DFT results

r²SCAN predicts that trigonal SnGeTiO₆ (No. 149) has a formation energy per atom of -2.28 eV atom⁻¹.

PBEsol gives orthorhombic Ti₂ZnGa₅ (No. 65) a lowest Γ-point phonon frequency excluding acoustic modes (imaginary reported as negative) of 72.29 cm⁻¹.

HSE06 gives monoclinic Sc₆In₃PN₂ (No. 12) a formation energy per atom of -1.19 eV atom⁻¹.

PBEsol predicts that trigonal Mo₃TiC₂Ge₂ (No. 156) has a Hill shear modulus of 99.71 GPa, an E_Hill of 258.4 GPa, a stiffness matrix element C11 of 315.8 GPa, a stiffness matrix element C12 of 140.1 GPa, a stiffness matrix element C13 of 168.9 GPa and a stiffness matrix element C33 of 312.6 GPa.

SCAN gives orthorhombic YHfAg₄ (No. 65) an electronic DOS in a window of about ±0.2 eV centered on the Fermi energy of 0.253 states/eV per atom.

HSE06 gives rhombohedral K₃RbZnAs₂ (No. 160) a calculated minimum vertical band gap of 1.442 eV.

HSE06 predicts that monoclinic As₃AlN₃Sb (No. 8) has a formation energy per atom of 0.35 eV atom⁻¹.

rSCAN predicts that orthorhombic Ga₃InP₃Sb (No. 38) (remark: doubtful: it includes the strain energy of another functional's geometry) has a formation energy per atom of -0.38 eV atom⁻¹.

PET-OMat-S (machine-learned potential) gives rhombohedral CdInPd₃Si (No. 160) a mean atomic volume of 17.1 Å3/atom.

r²SCAN predicts that tetragonal sodium tetrafluoroaurate (No. 140) has a static dielectric constant of 4.9.

r²SCAN predicts that Mg2Hg2ZnS5 (R3m) (-2.25% biaxial strain in the (11-20) plane) has a lowest Γ-point phonon frequency excluding acoustic modes (imaginary reported as negative) of 15.47 cm⁻¹.

HSE06 predicts that cubic Na₂Rh (No. 225) (at a pressure of 4 GPa) (remark: doubtful: a missing or small moment may come from starting with too little spin, or none) has a magnetic moment per atom of 0.00 μ_B/atom.

PBEsol gives monoclinic ordered PbS₀.₂₅Te₀.₇₅ (No. 12) (+1.5% strain applied along the [010] axis) a calculated minimum vertical band gap of 0.556 eV.

r²SCAN predicts that monoclinic KLiCdO₂ (No. 12) has a formation energy per atom of -1.50 eV atom⁻¹.

RPA@r2SCAN predicts that rhombohedral WRu₃Ge₄ (No. 146) has a formation energy per atom of -0.15 eV atom⁻¹.

r2SCAN+SOC predicts that rhombohedral RuGe (No. 166) has a mean atomic volume of 16.0 Å3/atom.

MS0 gives CdI2-type zirconium ditelluride (+1.5% strain applied along the [11̄00] axis) an electronic DOS in a window of about ±0.2 eV centered on the Fermi energy of 0.237 states/eV per atom and a ⟨vF⟩ of 3.986 10⁵ m/s.

PBEsol gives MnCo4Ga3 (R-3m) a stiffness matrix element C13 of 114.1 GPa, a stiffness matrix element C33 of 377.2 GPa, a stiffness matrix element C44 of 69.96 GPa, a maximum site-projected spin moment of 2.908 μB, a Poisson's ratio (Voigt–Reuss–Hill average) of 0.328 and an aggregate compressional wave velocity VP of 5.814 km s⁻¹.

PBEsol predicts that HfTi3Zr4N2 (Fmmm) has a bulk elastic modulus of 152 GPa.

vdW-DF2 gives Ru2RhNiAl4 (Pmm2) an electronic DOS in a window of about ±0.2 eV centered on the Fermi energy of 0.246 states/eV per atom.

r2SCAN0 gives monoclinic ZrTe₂S₆ (No. 12) (-2% biaxial strain parallel to (001)) a calculated band gap Eg of 2.12 eV.

optB86b-vdW gives tetragonal TaFeNiGa (No. 119) a calculated band gap Eg of 0.00 eV.

LDA gives cubic MoGe (No. 221) a calculated band gap Eg of 0.00 eV.

rMS-RPBEl predicts that tetragonal LaY₂In₃ (No. 123) (remark: doubtful: it includes the strain energy of another functional's geometry) has a formation energy per atom of -0.58 eV atom⁻¹.